tetragonal RhVO₄ (rhodium vanadate) (#109) was studied in DD-RSH-CAM with spin-orbit coupling, where its theoretical difference between the lowest direct and fundamental band gaps (E_dir − E_g) in DD-RSH-CAM equals 0.11 eV.

Within DD-RSH-CAM with spin-orbit coupling, monoclinic Na₂GeP₂Se₆ (#12) is found to have a theoretical difference between the lowest direct and fundamental band gaps (E_dir − E_g) in DD-RSH-CAM of 0.25 eV.

tetragonal BaKAs (#129) was studied in DD-RSH-CAM with spin-orbit coupling, where its theoretical difference between the lowest direct and fundamental band gaps (E_dir − E_g) in DD-RSH-CAM equals 0.00 eV.

Within DD-RSH-CAM with spin-orbit coupling, tetragonal MgK₂SbI (#129) is found to have a theoretical difference between the lowest direct and fundamental band gaps (E_dir − E_g) in DD-RSH-CAM of 0.00 eV.

Within DD-RSH-CAM with spin-orbit coupling, RbLiBeF4 (Pna21) is found to have a theoretical difference between the lowest direct and fundamental band gaps (E_dir − E_g) in DD-RSH-CAM of 0.00 eV.

Within DD-RSH-CAM with spin-orbit coupling, cubic HgXe (#221) is found to have a theoretical difference between the lowest direct and fundamental band gaps (E_dir − E_g) in DD-RSH-CAM of 0.02 eV.

rhombohedral InNaS₂ (#166) was studied in DD-RSH-CAM with spin-orbit coupling, where its theoretical difference between the lowest direct and fundamental band gaps (E_dir − E_g) in DD-RSH-CAM equals 0.24 eV.

tetragonal Ba₃Si₄H₂ (#136) was studied in DD-RSH-CAM with spin-orbit coupling, where its theoretical difference between the lowest direct and fundamental band gaps (E_dir − E_g) in DD-RSH-CAM equals 0.05 eV.

Within DD-RSH-CAM with spin-orbit coupling, Pb2BrCl3 (Pmn21) is found to have a theoretical difference between the lowest direct and fundamental band gaps (E_dir − E_g) in DD-RSH-CAM of 0.02 eV.

monoclinic Tl₂KBSe₃ (#11) was studied in DD-RSH-CAM with spin-orbit coupling, where its theoretical difference between the lowest direct and fundamental band gaps (E_dir − E_g) in DD-RSH-CAM equals 0.00 eV.

tetragonal CuBS₂ (#122) was studied in DD-RSH-CAM with spin-orbit coupling, where its theoretical difference between the lowest direct and fundamental band gaps (E_dir − E_g) in DD-RSH-CAM equals 0.00 eV.

orthorhombic IrPS (#29) was studied in DD-RSH-CAM with spin-orbit coupling, where its theoretical difference between the lowest direct and fundamental band gaps (E_dir − E_g) in DD-RSH-CAM equals 0.76 eV.

Within DD-RSH-CAM with spin-orbit coupling, tetragonal MgCaAsH (#129) is found to have a theoretical difference between the lowest direct and fundamental band gaps (E_dir − E_g) in DD-RSH-CAM of 0.53 eV.

Within DD-RSH-CAM with spin-orbit coupling, GaAlP2 (P-4m2) is found to have a theoretical difference between the lowest direct and fundamental band gaps (E_dir − E_g) in DD-RSH-CAM of 0.05 eV.

Within DD-RSH-CAM with spin-orbit coupling, beta-zinc diphosphide is found to have a theoretical difference between the lowest direct and fundamental band gaps (E_dir − E_g) in DD-RSH-CAM of 0.00 eV.

monoclinic LiInS₂ (lithium indium sulfide) (#6) was studied in DD-RSH-CAM with spin-orbit coupling, where its theoretical difference between the lowest direct and fundamental band gaps (E_dir − E_g) in DD-RSH-CAM equals 0.00 eV.

Rb3BP2 (C2/c) was studied in DD-RSH-CAM with spin-orbit coupling, where its theoretical difference between the lowest direct and fundamental band gaps (E_dir − E_g) in DD-RSH-CAM equals 0.20 eV.

orthorhombic In₂Ba₃P₄ (#58) was studied in DD-RSH-CAM with spin-orbit coupling, where its theoretical difference between the lowest direct and fundamental band gaps (E_dir − E_g) in DD-RSH-CAM equals 0.00 eV.

Within DD-RSH-CAM with spin-orbit coupling, Ga2SeS (P63mc) is found to have a theoretical difference between the lowest direct and fundamental band gaps (E_dir − E_g) in DD-RSH-CAM of 0.26 eV.

Within DD-RSH-CAM with spin-orbit coupling, LaWO4Br (P-1) is found to have a theoretical difference between the lowest direct and fundamental band gaps (E_dir − E_g) in DD-RSH-CAM of 0.37 eV.

Within DD-RSH-CAM with spin-orbit coupling, TlW6Br9Cl4 (Imm2) is found to have a theoretical difference between the lowest direct and fundamental band gaps (E_dir − E_g) in DD-RSH-CAM of 0.07 eV.

tetragonal LuLiO₂ (#141) was studied in DD-RSH-CAM with spin-orbit coupling, where its theoretical difference between the lowest direct and fundamental band gaps (E_dir − E_g) in DD-RSH-CAM equals 0.00 eV.

Within DD-RSH-CAM with spin-orbit coupling, elpasolite Cs2NaLuBr6 (Fm-3m) is found to have a theoretical difference between the lowest direct and fundamental band gaps (E_dir − E_g) in DD-RSH-CAM of 0.00 eV.

rhombohedral LuLiS₂ (#166) was studied in DD-RSH-CAM with spin-orbit coupling, where its theoretical difference between the lowest direct and fundamental band gaps (E_dir − E_g) in DD-RSH-CAM equals 1.24 eV.